[r²SCAN shifted to the HSE06 gap] monoclinic LiPr(SO₄)₂ in P2₁/c, monoclinic: index of refraction at 589 nm for light polarized 24° from the c-axis = 1.63, b-axis refractive index at 589 nm = 1.65, principal refractive index at 589 nm (39° from a) = 1.66
[r²SCAN] tetragonal SrPd₂P₂ in P4/mmm, tetragonal: bare plasma frequency ω_pl = 4.42 eV, v_F,rms = 6.13 ×10⁵ m/s, bulk resistivity × electron mean free path = 17.8 ×10⁻¹⁶ Ω m², minimum plasma frequency = 4.33 eV, Drude plasma energy (maximum over directions) = 4.60 eV, product of bulk resistivity and mean free path (ρ_0λ) along the optimal axis = 15.8 ×10⁻¹⁶ Ω m²
[r²SCAN] cubic MnPdZnGa in F4̄3m, cubic: average Bader charge of Mn = 0.61 e, average Bader charge of Pd = -0.82 e, average Bader charge of Zn = 0.16 e, average Bader charge of Ga = 0.05 e
[r²SCAN] filled skutterudite BaRu₄P₁₂: P quadrupolar asymmetry parameter η_Q = 0.84
[r²SCAN] ZrNbNi2Ge4 in P4mm: occupation n_4d per Zr atom = 3.2, band center ε_4d − E_F of occupied Zr states = -2.45 eV, occupation n_4d per Nb atom = 4.4, band center ε_4d − E_F of occupied Nb states = -2.59 eV, occupation n_3d per Ni atom = 8.8, band center ε_3d − E_F of occupied Ni states = -2.37 eV
[r²SCAN+rVV10] monoclinic Ag₂CdSiTeSe₃ in Cm, monoclinic: electron effective mass m* = 0.13 m0
[r²SCAN+rVV10] Cs3La2CeTe6 in C2/m: lanthanum electric field gradient (V_zz) = 2.26 ×10²¹ V/m², La quadrupolar asymmetry parameter η_Q = 0.01, magnitude of the La quadrupole coupling constant = 11.3 MHz, maximum lanthanum nuclear quadrupole resonance (NQR) frequency = 2.41 MHz
[r²SCAN+rVV10] trigonal Ca₂Br₃Cl in P3̄m1, trigonal: valence-band hole effective mass within the ab plane = 3.0 m0, hole effective mass along the c axis = 0.66 m0
[r²SCAN] tetragonal MgTi₂In₃ in P4/mmm, tetragonal: volumetric mass density = 6.42 g cm⁻³
[r²SCAN+U] triclinic Cu₂MnPaO₆ in P1, triclinic: Cu spin moment magnitude (with SOC) = 0.66 μB, Mn spin moment magnitude (with SOC) = 3.32 μB
[r²SCAN+U+rVV10 shifted to the HSE06 gap] triclinic KNaCo₂Br₈ in P1, triclinic: principal refractive index at 589 nm (60° from a) = 2.41, index of refraction at 589 nm for light polarized 30° from the c-axis = 2.50, principal refractive index at 589 nm (32° from a) = 2.81
[r²SCAN+rVV10] triclinic Ag₂PbThBr₈ in P1̄, triclinic: calculated minimum direct band gap with spin-orbit coupling = 2.64 eV
[r²SCAN] NbNiSi2 in P4/nmm: average Bader charge of Nb = 1.04 e, average Bader charge of Ni = -0.43 e, average Bader charge of Si = -0.31 e
[r²SCAN] monoclinic Sr₃Mg₂In₄ in C2/m, monoclinic: volume per atom = 31.1 Å^3/atom
[r²SCAN] tetragonal Sc₂MgAg₂Au₂In in P4̄m2, tetragonal: second-order elastic constant C11 = 162 GPa, second-order elastic constant C12 = 47.3 GPa, second-order elastic constant C13 = 91.2 GPa, second-order elastic constant C33 = 117 GPa, second-order elastic constant C44 = 56.9 GPa, second-order elastic constant C66 = 14.9 GPa
[r²SCAN] rhombohedral ScMoC₂ in R3̄m, rhombohedral: electronic DOS at the Fermi energy = 0.43 per eV per atom
[r²SCAN+rVV10] triclinic C₁₆H₂₀AuN₄NaO₄S₆ in P1̄, triclinic: average Bader charge of Na = 0.89 e, average Bader charge of Au = 0.41 e, average Bader charge of C = 0.21 e, average Bader charge of O = -1.18 e, average Bader charge of N = -1.37 e, average Bader charge of H = 0.15 e
[r²SCAN] tetragonal MgHf₂CoIr₂Al₂ in P4̄m2, tetragonal: electronic DOS at the Fermi energy = 0.36 per eV per atom
[r²SCAN+U] CsRbNpF6 in P-31c: occupation n_5f per Np atom = 3.6, barycentre of the filled part of the Np 5f band referenced to the valence band edge E_v = -0.82 eV, occupation n_2p per F atom = 5.6, barycentre of the filled part of the F 2p band referenced to the valence band edge E_v = -3.55 eV
[r²SCAN] Mg11Ni4Ga9 in Cmmm: electronic DOS at the Fermi energy = 0.37 per eV per atom
[r²SCAN+rVV10 shifted to the HSE06 gap] monoclinic C₅H₆BrNO₄S in P2₁/c, monoclinic: E_onset (direct absorption, α = 1/μm) = 4.53 eV, calculated onset energy in excess of the band gap E_g = 0.23 eV, E_onset (direct absorption, α = 10/μm) = 5.63 eV, direct-transition absorption coefficient α(589 nm) = 0.00 per μm, limiting efficiency of a 0.5-micrometre-thick solar cell based on the direct absorption spectrum = 0.0 %
[r²SCAN+U] monoclinic Cs₂Cu₃ThF₁₂ in C2, monoclinic: magnetization M = 0.00 μB/atom
[r²SCAN+rVV10] monoclinic C₁₂H₈CoCuN₈O₄ in C2/c, monoclinic: volume per atom = 12.5 Å^3/atom
[r²SCAN] tetragonal ErCu₂Ge₂ in I4/mmm, tetragonal: incompressibility = 114 GPa